melt-quenched amorphous Sb34Se37S29 (at.%) / r²SCAN+rVV10 (remark: a learned potential made the glass) / harmonic heat capacity (100 K): 0.217 J/(g K) / harmonic heat capacity (150 K): 0.258 J/(g K) / harmonic heat capacity (200 K): 0.278 J/(g K) / harmonic heat capacity (250 K): 0.289 J/(g K) / harmonic heat capacity (300 K): 0.295 J/(g K) / harmonic heat capacity (400 K): 0.302 J/(g K)
melt-quenched amorphous Sn9Ge50Si11S30 (at.%) / r²SCAN+rVV10 (remark: a learned potential made the glass) / harmonic heat capacity (100 K): 0.236 J/(g K) / harmonic heat capacity (150 K): 0.303 J/(g K) / harmonic heat capacity (200 K): 0.341 J/(g K) / harmonic heat capacity (250 K): 0.364 J/(g K) / harmonic heat capacity (300 K): 0.378 J/(g K) / harmonic heat capacity (400 K): 0.394 J/(g K)
melt-quenched amorphous In12As26Te62 (at.%) / r²SCAN+rVV10 (remark: a learned potential made the glass) / harmonic heat capacity (100 K): 0.178 J/(g K) / harmonic heat capacity (150 K): 0.200 J/(g K) / harmonic heat capacity (200 K): 0.209 J/(g K) / harmonic heat capacity (250 K): 0.213 J/(g K) / harmonic heat capacity (300 K): 0.216 J/(g K) / harmonic heat capacity (400 K): 0.218 J/(g K)
a-Cu56Y21Al8Si15 (at.%) / r²SCAN (remark: a learned potential made the glass) / harmonic heat capacity (500 K): 0.401 J/(g K) / harmonic heat capacity (600 K): 0.404 J/(g K)
amorphous Fe67B19Nb7Ti7 / r²SCAN (remark: a learned potential made the glass) / harmonic heat capacity (500 K): 0.478 J/(g K) / harmonic heat capacity (600 K): 0.486 J/(g K)
melt-quenched amorphous ZrO2–La2O3 (96.4 mol% ZrO2, 3.6 mol% La2O3) / r²SCAN+rVV10 (remark: a learned potential made the glass) / harmonic heat capacity (500 K): 0.527 J/(g K) / harmonic heat capacity (600 K): 0.544 J/(g K)
amorphous Si52B28Ge12Sr8 oxide / r²SCAN+rVV10 (remark: a learned potential made the glass) / harmonic heat capacity (100 K): 0.265 J/(g K) / harmonic heat capacity (150 K): 0.393 J/(g K) / harmonic heat capacity (200 K): 0.501 J/(g K) / harmonic heat capacity (250 K): 0.591 J/(g K) / harmonic heat capacity (300 K): 0.669 J/(g K) / harmonic heat capacity (400 K): 0.788 J/(g K)
melt-quenched amorphous HfO2–TiO2 (72 mol% HfO2, 28 mol% TiO2) / r²SCAN+rVV10 (remark: a learned potential made the glass) / harmonic heat capacity (100 K): 0.128 J/(g K) / harmonic heat capacity (150 K): 0.196 J/(g K) / harmonic heat capacity (200 K): 0.250 J/(g K) / harmonic heat capacity (250 K): 0.291 J/(g K) / harmonic heat capacity (300 K): 0.321 J/(g K) / harmonic heat capacity (400 K): 0.360 J/(g K)
melt-quenched amorphous ZnO–Ga2O3 (80.2 mol% ZnO, 19.8 mol% Ga2O3) / r²SCAN+rVV10 (remark: a learned potential made the glass) / harmonic heat capacity (100 K): 0.229 J/(g K) / harmonic heat capacity (150 K): 0.326 J/(g K) / harmonic heat capacity (200 K): 0.400 J/(g K) / harmonic heat capacity (250 K): 0.455 J/(g K) / harmonic heat capacity (300 K): 0.494 J/(g K) / harmonic heat capacity (400 K): 0.544 J/(g K)
melt-quenched amorphous SiO2–B2O3–K2O (66.7 mol% SiO2, 16.7 mol% B2O3, 16.7 mol% K2O) / r²SCAN+rVV10 (remark: a learned potential made the glass) / harmonic heat capacity (500 K): 0.973 J/(g K) / harmonic heat capacity (600 K): 1.03 J/(g K)
melt-quenched amorphous SiO2–La2O3–MgO–K2O (74.4 mol% SiO2, 12.8 mol% La2O3, 9.3 mol% MgO, 3.5 mol% K2O) / r²SCAN+rVV10 (remark: a learned potential made the glass) / harmonic heat capacity (100 K): 0.230 J/(g K) / harmonic heat capacity (150 K): 0.340 J/(g K) / harmonic heat capacity (200 K): 0.428 J/(g K) / harmonic heat capacity (250 K): 0.499 J/(g K) / harmonic heat capacity (300 K): 0.556 J/(g K) / harmonic heat capacity (400 K): 0.640 J/(g K)
melt-quenched amorphous Si0.52La0.35Al0.13O0.94N0.55 / r²SCAN+rVV10 (remark: a learned potential made the glass) / harmonic heat capacity (500 K): 0.577 J/(g K) / harmonic heat capacity (600 K): 0.606 J/(g K)
melt-quenched amorphous ZnO–In2O3–WO3 (79.1 mol% ZnO, 7 mol% In2O3, 13.9 mol% WO3) / r²SCAN+rVV10 (remark: a learned potential made the glass) / harmonic heat capacity (100 K): 0.204 J/(g K) / harmonic heat capacity (150 K): 0.286 J/(g K) / harmonic heat capacity (200 K): 0.346 J/(g K) / harmonic heat capacity (250 K): 0.390 J/(g K) / harmonic heat capacity (300 K): 0.422 J/(g K) / harmonic heat capacity (400 K): 0.462 J/(g K)
melt-quenched amorphous Si50Se50 / r²SCAN+rVV10 (remark: a learned potential made the glass) / harmonic heat capacity (500 K): 0.441 J/(g K) / harmonic heat capacity (600 K): 0.449 J/(g K)
amorphous In16As7Se55Te22 / r²SCAN+rVV10 (remark: a learned potential made the glass) / harmonic heat capacity (100 K): 0.200 J/(g K) / harmonic heat capacity (150 K): 0.229 J/(g K) / harmonic heat capacity (200 K): 0.242 J/(g K) / harmonic heat capacity (250 K): 0.249 J/(g K) / harmonic heat capacity (300 K): 0.253 J/(g K) / harmonic heat capacity (400 K): 0.257 J/(g K)
melt-quenched amorphous HfO2–La2O3–SiO2–BaO (67.4 mol% HfO2, 16.3 mol% La2O3, 9.3 mol% SiO2, 7 mol% BaO) / r²SCAN+rVV10 (remark: a learned potential made the glass) / harmonic heat capacity (100 K): 0.137 J/(g K) / harmonic heat capacity (150 K): 0.196 J/(g K) / harmonic heat capacity (200 K): 0.241 J/(g K) / harmonic heat capacity (250 K): 0.274 J/(g K) / harmonic heat capacity (300 K): 0.298 J/(g K) / harmonic heat capacity (400 K): 0.328 J/(g K)
melt-quenched amorphous ZrO2–La2O3–Y2O3 (63.9 mol% ZrO2, 19 mol% La2O3, 17 mol% Y2O3) / r²SCAN+rVV10 (remark: a learned potential made the glass) / harmonic heat capacity (500 K): 0.473 J/(g K) / harmonic heat capacity (600 K): 0.486 J/(g K)
melt-quenched amorphous Ta2O5–Bi2O3–Al2O3 (61 mol% Ta2O5, 29 mol% Bi2O3, 10 mol% Al2O3) / r²SCAN+rVV10 (remark: a learned potential made the glass) / harmonic heat capacity (100 K): 0.129 J/(g K) / harmonic heat capacity (150 K): 0.184 J/(g K) / harmonic heat capacity (200 K): 0.226 J/(g K) / harmonic heat capacity (250 K): 0.258 J/(g K) / harmonic heat capacity (300 K): 0.282 J/(g K) / harmonic heat capacity (400 K): 0.313 J/(g K)
melt-quenched amorphous As10Sb21Se69 (at.%) / r²SCAN+rVV10 (remark: a learned potential made the glass) / harmonic heat capacity (500 K): 0.281 J/(g K) / harmonic heat capacity (600 K): 0.282 J/(g K)
melt-quenched amorphous Hf0.54Sc0.46O0.71N0.71 / r²SCAN+rVV10 (remark: a learned potential made the glass) / harmonic heat capacity (100 K): 0.133 J/(g K) / harmonic heat capacity (150 K): 0.204 J/(g K) / harmonic heat capacity (200 K): 0.259 J/(g K) / harmonic heat capacity (250 K): 0.300 J/(g K) / harmonic heat capacity (300 K): 0.330 J/(g K) / harmonic heat capacity (400 K): 0.369 J/(g K)
melt-quenched amorphous B2O3–SiO2–Y2O3–ZnO (46.8 mol% B2O3, 29 mol% SiO2, 14.5 mol% Y2O3, 9.7 mol% ZnO) / r²SCAN+rVV10 (remark: a learned potential made the glass) / harmonic heat capacity (500 K): 0.867 J/(g K) / harmonic heat capacity (600 K): 0.927 J/(g K)
melt-quenched amorphous C53H47 (ρ = 1.506 g/cm³) / r²SCAN+rVV10 (remark: a learned potential made the glass) / harmonic heat capacity (500 K): 1.83 J/(g K) / harmonic heat capacity (600 K): 2.09 J/(g K)
a-Fe70Hf20W10 / r²SCAN (remark: a learned potential made the glass; some cells are partly ordered) / harmonic heat capacity (100 K): 0.165 J/(g K) / harmonic heat capacity (150 K): 0.210 J/(g K) / harmonic heat capacity (200 K): 0.232 J/(g K) / harmonic heat capacity (250 K): 0.244 J/(g K) / harmonic heat capacity (300 K): 0.251 J/(g K) / harmonic heat capacity (400 K): 0.258 J/(g K)
melt-quenched amorphous ZrO2–La2O3–SiO2–HfO2 (41.4 mol% ZrO2, 14.9 mol% La2O3, 29.9 mol% SiO2, 13.8 mol% HfO2) / r²SCAN+rVV10 (remark: a learned potential made the glass) / harmonic heat capacity (100 K): 0.173 J/(g K) / harmonic heat capacity (150 K): 0.258 J/(g K) / harmonic heat capacity (200 K): 0.324 J/(g K) / harmonic heat capacity (250 K): 0.374 J/(g K) / harmonic heat capacity (300 K): 0.411 J/(g K) / harmonic heat capacity (400 K): 0.461 J/(g K)
amorphous Ge20P10Se52Te18 / r²SCAN+rVV10 (remark: a learned potential made the glass) / harmonic heat capacity (500 K): 0.299 J/(g K) / harmonic heat capacity (600 K): 0.301 J/(g K)
melt-quenched amorphous ZrO2-HfO2 (molar ratio 63:37) / r²SCAN+rVV10 (remark: a learned potential made the glass) / harmonic heat capacity (100 K): 0.145 J/(g K) / harmonic heat capacity (150 K): 0.224 J/(g K) / harmonic heat capacity (200 K): 0.286 J/(g K) / harmonic heat capacity (250 K): 0.332 J/(g K) / harmonic heat capacity (300 K): 0.365 J/(g K) / harmonic heat capacity (400 K): 0.407 J/(g K)
melt-quenched amorphous ZrO2–Ta2O5–Al2O3–SiO2 (62.7 mol% ZrO2, 19 mol% Ta2O5, 11.8 mol% Al2O3, 6.5 mol% SiO2) / r²SCAN+rVV10 (remark: a learned potential made the glass) / harmonic heat capacity (500 K): 0.492 J/(g K) / harmonic heat capacity (600 K): 0.511 J/(g K)
melt-quenched amorphous HfO2–TiO2–SiO2 (77 mol% HfO2, 13 mol% TiO2, 10 mol% SiO2) / r²SCAN+rVV10 (remark: a learned potential made the glass) / harmonic heat capacity (100 K): 0.127 J/(g K) / harmonic heat capacity (150 K): 0.190 J/(g K) / harmonic heat capacity (200 K): 0.241 J/(g K) / harmonic heat capacity (250 K): 0.280 J/(g K) / harmonic heat capacity (300 K): 0.309 J/(g K) / harmonic heat capacity (400 K): 0.347 J/(g K)
melt-quenched amorphous Si0.89B0.11O1.67N0.19 / r²SCAN+rVV10 (remark: a learned potential made the glass; the cells have voids) / harmonic heat capacity (500 K): 0.987 J/(g K) / harmonic heat capacity (600 K): 1.06 J/(g K)
melt-quenched amorphous C16H39Si45 (ρ = 2.186 g/cm³) / r²SCAN+rVV10 (remark: a learned potential made the glass; the alloy has partly unmixed) / harmonic heat capacity (100 K): 0.334 J/(g K) / harmonic heat capacity (150 K): 0.518 J/(g K) / harmonic heat capacity (200 K): 0.668 J/(g K) / harmonic heat capacity (250 K): 0.787 J/(g K) / harmonic heat capacity (300 K): 0.884 J/(g K) / harmonic heat capacity (400 K): 1.03 J/(g K)
amorphous Ta51Al31Zr18 oxide / r²SCAN+rVV10 (remark: a learned potential made the glass) / harmonic heat capacity (500 K): 0.445 J/(g K) / harmonic heat capacity (600 K): 0.464 J/(g K)
melt-quenched amorphous Si0.65Al0.3B0.05O0.63N0.8 / r²SCAN+rVV10 (remark: a learned potential made the glass) / harmonic heat capacity (100 K): 0.197 J/(g K) / harmonic heat capacity (150 K): 0.356 J/(g K) / harmonic heat capacity (200 K): 0.500 J/(g K) / harmonic heat capacity (250 K): 0.624 J/(g K) / harmonic heat capacity (300 K): 0.728 J/(g K) / harmonic heat capacity (400 K): 0.882 J/(g K)